{"formula": "reduced-density amorphous InGaZnO4 (ρ = 5.53 g cm⁻³)", "case": "Zn atom (neighbours O at 1.99, 2.01, 2.01 and 2.05 Å; nearest metal Ga at 2.87 Å; 1.87 Å from the defect) at an O vacancy (charge +1; the missing O was bonded to 1 In, 1 Ga and 1 Zn; nearest metals Ga at 1.7 Å, Zn at 1.9 Å, In at 2.3 Å, Ga at 2.8 Å and Ga at 3.3 Å)", "xc": "HSE06 on r2SCAN geometries", "remark": "not checked against measurements; a learned potential made the glass; the isotropic part lacks core polarization; this form is never the stable one in HSE06", "contact hyperfine coupling to the Zn-67 nucleus [MHz]": 50.7, "⁶⁷Zn hyperfine principal value (smallest in magnitude) [MHz]": 42.0, "intermediate-magnitude ⁶⁷Zn A-tensor principal component [MHz]": 47.2, "⁶⁷Zn hyperfine principal value (largest in magnitude) [MHz]": 62.8}
{"formula": "amorphous gallium zinc oxide with an atomic Ga:Zn ratio of 1:5", "case": "Zn atom (neighbours O at 1.90, 2.01, 2.02 and 2.13 Å; nearest metal Zn at 2.85 Å; 3.02 Å from the defect) at an O vacancy (charge +1; the missing O was bonded to 2 Ga and 1 Zn; nearest metals Ga at 1.6 Å, Zn at 2.0 Å, Ga at 2.9 Å, Zn at 3.0 Å and Ga at 3.4 Å)", "xc": "HSE06 on r2SCAN geometries", "remark": "not checked against measurements; a learned potential made the glass; the isotropic part lacks core polarization; this form is never the stable one in HSE06", "contact hyperfine coupling to the Zn-67 nucleus [MHz]": -7.0, "⁶⁷Zn hyperfine principal value (smallest in magnitude) [MHz]": -6.1, "intermediate-magnitude ⁶⁷Zn A-tensor principal component [MHz]": -7.3, "⁶⁷Zn hyperfine principal value (largest in magnitude) [MHz]": -7.6}
{"formula": "amorphous Ga-Zn oxide (Ga:Zn = 1:1)", "case": "Zn atom (neighbours O at 1.92, 1.96, 1.98 and 2.01 Å; nearest metal Zn at 2.92 Å; 4.99 Å from the defect) at an O vacancy (charge +1; the missing O was bonded to 2 Ga and 1 Zn; nearest metals Ga at 1.9 Å, Ga at 1.9 Å, Ga at 3.5 Å, Ga at 3.6 Å and Zn at 3.6 Å)", "xc": "LAK on r2SCAN geometries", "remark": "not checked against measurements; a learned potential made the glass; the structure isn't a minimum in HSE06; the isotropic part lacks core polarization; this form is never the stable one in HSE06", "contact hyperfine coupling to the Zn-67 nucleus [MHz]": 6.7, "⁶⁷Zn hyperfine principal value (smallest in magnitude) [MHz]": 5.2, "intermediate-magnitude ⁶⁷Zn A-tensor principal component [MHz]": 5.8, "⁶⁷Zn hyperfine principal value (largest in magnitude) [MHz]": 9.1}